Simulation summary

DFT-r2SCAN predicts that Ge replacing Fe in CsCl-type FeSi (1 in 16) has a density of states within about 0.4 eV of the Fermi energy of 0.550 states/eV per atom.